Computed values

compound; symmetry; method; interband imaginary permittivity ε″ at 3 eV; interband imaginary permittivity ε″ at 5 eV
Sr4Pd3Cu; Pmm2; r²SCAN; 7.5; 3.5